Simulation summary

crystal, space group, case, functional, remark, result
palladium sulfide (Pd3S2), R32, "(10-11) face, 4.4 Å film", TM, -, density of states within about 0.2 eV of the Fermi energy 0.501 states/eV per atom
Ta2MoN3, P-6m2, "(11-20) surface, 7.3 Å film", r²SCAN+rVV10, -, density of states within about 0.2 eV of the Fermi energy 0.424 states/eV per atom
Y2Au2Bi, P4/mbm, "(100) surface, 7.9 Å film", MS-PBEl, -, density of states within about 0.2 eV of the Fermi energy 0.733 states/eV per atom
intermetallic IrCo (010) surface, Pnma, 8.4 Å film, r2SCAN meta-GGA, -, density of states within about 0.2 eV of the Fermi energy 1.186 states/eV per atom; DOS spin polarization near E_F -8.39 %; largest atomic spin magnetic moment 2.039 Bohr magnetons
intermetallic TiAl8, I4/mmm, -, HSE06 hybrid DFT, -, density of states within about 0.2 eV of the Fermi energy 0.418 states/eV per atom
intermetallic BaCuGa2, Cmcm, -, r2SCAN meta-GGA, -, density of states within about 0.2 eV of the Fermi energy 0.437 states/eV per atom
intermetallic Ca6AgGa5 (100) surface, Cmmm, 7.7 Å film, HSE06 hybrid DFT, "doubtful: the cells may differ in a second way, such as a distortion that only some of them made, so their differences needn't come from the stated change", density of states within about 0.2 eV of the Fermi energy 0.486 states/eV per atom
hafnium nickel germanide (HfNiGe), P6_3mc, -, DFT (PBEsol), -, density of states within about 0.2 eV of the Fermi energy 0.247 states/eV per atom
strontium gold silicide (SrAu6Si), R-3m, "(10-10) face, 5.8 Å film", r²SCAN+rVV10, doubtful, density of states within about 0.2 eV of the Fermi energy 0.361 states/eV per atom
W2N3, P63/mmc, -, HSE12s, -, density of states within about 0.2 eV of the Fermi energy 0.287 states/eV per atom
Fe4Co3Pd, I4/mmm, "(100) surface, 9.6 Å film", DFT (PBEsol), -, density of states within about 0.2 eV of the Fermi energy 0.890 states/eV per atom; DOS spin polarization near E_F -66.33 %; largest atomic spin magnetic moment 2.978 Bohr magnetons
niobium vanadium boride (NbVB), I4/mmm, "(001) face, 13.0 Å film", MGGAC, -, density of states within about 0.2 eV of the Fermi energy 0.665 states/eV per atom
AuCu, I41/amd, "(101) surface, 10.3 Å film", rev-vdW-DF2, -, density of states within about 0.2 eV of the Fermi energy 0.311 states/eV per atom
hafnium molybdenum tin selenide (HfMoSn3Se10), Cm, "sheet, 2 layers", rVV10, -, density of states within about 0.2 eV of the Fermi energy 0.326 states/eV per atom
PdTe, R3m, "(11-20) surface, 11.0 Å film", r2SCAN meta-GGA, -, density of states within about 0.2 eV of the Fermi energy 0.418 states/eV per atom
LaRhPdIn2, P4/nmm, -, HSE06 hybrid DFT, -, density of states within about 0.2 eV of the Fermi energy 0.506 states/eV per atom
yttrium nitride (Y4N3), R-3m, "(11-20) face, 5.2 Å film", HSE06 hybrid DFT, -, density of states within about 0.2 eV of the Fermi energy 0.518 states/eV per atom
intermetallic La3Pd2NiSn3 (10-10) surface, P-62m, 19.7 Å film, r²SCAN+rVV10, -, density of states within about 0.2 eV of the Fermi energy 0.402 states/eV per atom
B20 NiSi (001) surface, P2_13, 6.7 Å film, DFT (PBEsol), -, density of states within about 0.2 eV of the Fermi energy 0.377 states/eV per atom
strontium yttrium copper oxide (Sr2YCu3O6), -, "(101) film, about 11 Å thick (on the ordered crystal's own axes), with Au for the outermost Cu", r2SCAN meta-GGA, -, density of states within about 0.2 eV of the Fermi energy 0.173 states/eV per atom; DOS spin polarization near E_F 22.64 %; largest atomic spin magnetic moment 0.572 Bohr magnetons
MgPd3Cu2, P-3m1, -, r²SCAN+SOC, -, density of states within about 0.2 eV of the Fermi energy 0.206 states/eV per atom
intermetallic HfZrZn4 (100) surface, Immm, 8.5 Å film, HSE06 hybrid DFT, -, density of states within about 0.2 eV of the Fermi energy 0.771 states/eV per atom
intermetallic Nb5Mo (110) surface, P4/mmm, 6.9 Å film, DFT (PBEsol), -, density of states within about 0.2 eV of the Fermi energy 1.082 states/eV per atom
tantalum selenide (Ta5Se2), I4/mmm, "sheet, 2 layers", DFT-LDA, -, density of states within about 0.2 eV of the Fermi energy 0.687 states/eV per atom
intermetallic FeNiZn2 (110) surface, P4/mmm, 5.5 Å film, HSE06 hybrid DFT, -, density of states within about 0.2 eV of the Fermi energy 0.251 states/eV per atom; DOS spin polarization near E_F 29.82 %; largest atomic spin magnetic moment 3.057 Bohr magnetons
intermetallic LaY4Au5, -, "(110) film, about 10 Å thick, with Ag for the outermost Au", MS0, doubtful, density of states within about 0.2 eV of the Fermi energy 0.873 states/eV per atom
intermetallic Ba3Pd7In2, -, "(100) film, about 14 Å thick (on the ordered crystal's own axes), with Al for the outermost In", r2SCAN meta-GGA, doubtful: a label or description may not fit the structure that was computed, density of states within about 0.2 eV of the Fermi energy 0.439 states/eV per atom
HfZrAsP (11-20) surface, P-3m1, 7.4 Å film, r2SCAN meta-GGA, -, density of states within about 0.2 eV of the Fermi energy 0.550 states/eV per atom
intermetallic PtNiAgAl3 (11-20) surface, P3m1, 7.2 Å film, EV93, doubtful, density of states within about 0.2 eV of the Fermi energy 0.466 states/eV per atom
tantalum tungsten nitride (TaWN2), Cmc2_1, "(110) face, 12.2 Å film", HISS, -, density of states within about 0.2 eV of the Fermi energy 0.255 states/eV per atom
intermetallic RhPd, -, "(11-20) film, about 10 Å thick, with Au for the outermost Pd", N12, -, density of states within about 0.2 eV of the Fermi energy 1.679 states/eV per atom
intermetallic TiTa2Mo (010) surface, Immm, 9.2 Å film, DFT-LDA, -, density of states within about 0.2 eV of the Fermi energy 1.108 states/eV per atom